initially bare TiN(100), then modified (added O: 2.8 per nm²), recoil ejection of TiO from the surface, kick along the outward normal to the group TiO as a whole, which has 5 Ti-N bonds to the surface and whose Ti lies 1.65 Å below the highest atom, 0.71 nm² cell at 0 K, one trajectory after a recoil of 7.482 eV | r2SCAN molecular dynamics | normal kinetic energy of TiO at 12.71 fs: 6.30 eV | normal kinetic energy of TiO at 23.52 fs: 4.52 eV | normal kinetic energy of TiO at 39.5 fs: 2.59 eV | normal kinetic energy of TiO at 59.15 fs: 1.34 eV | normal kinetic energy of TiO at 90.02 fs: 0.63 eV | normal kinetic energy of TiO at 132.13 fs: 0.32 eV